Simulation summary

| formula | symmetry | system | theory | remark | result |
|---|---|---|---|---|---|
| Mg2Rh | P-62m | Ag substituting for Mg (12-fold site), 1 in 18 | BEEF-vdW | doubtful: it includes the strain energy of another functional's geometry | substitution energy 0.67 eV |
| (110) RhTlFr2F6 surface | Fm-3m | 9.8-Å-thick slab | PET-MAD-S 1.6 (machine-learned potential) | - | surface energy 0.36 J/m² |
| Al4GaInSe6 | Cm | - | rev-vdW-DF2 | - | formation energy -0.65 eV per atom |
| ordered Mo0.5W0.5Pt | C2/m | - | TPSS | - | density of states within about 0.4 eV of the Fermi level 0.643 states/eV per atom |
| In2Zr | - | (001)-oriented slab, about 14 Å thick, with aluminum in place of the outermost indium | r2SCAN | - | work function 3.94 eV |
| Mg3BN3 | P4/mmm | Hg at the B position (Hg(B)), 1 in every 8 substituted | OFR2 | doubtful | net spin moment of the cell 0.001 μB; largest spin moment on one atom 0.000 μB |
| SnGaBiTe | R3m | free-standing 2D crystal, number of layers: 1 | r2SCAN+D3(BJ) | - | mean distance to the nearest neighbour 2.703 Å; height between the outermost atoms 5.220 Å; lattice constant a 4.280 Å |
| Ca4Po3Te | Pm-3m | - | r2SCAN | - | mean electron effective mass 0.36 electron masses |
| Ni7Fe | I4/mmm | - | r2SCAN | - | density of states within about 0.4 eV of the Fermi level 0.866 states/eV per atom; spin polarisation near the Fermi level -68.44 %; largest spin moment on one atom 3.165 μB |
| LaIn3Bi2 | C2/c | - | r2SCAN | - | density of states within about 0.4 eV of the Fermi level 0.507 states/eV per atom |
| Fe2GdB2 | I4/mmm | - | PBEsol | - | density of states within about 0.2 eV of the Fermi level 0.832 states/eV per atom; spin polarisation near the Fermi level -45.49 %; largest spin moment on one atom 6.988 μB |
| Ga2NAs | Cm | neutral Ga monovacancy (V(Ga)) (next to 2 N), calculated in a cell of 32 atoms | r2SCAN | - | largest shift of a host atom 0.531 Å |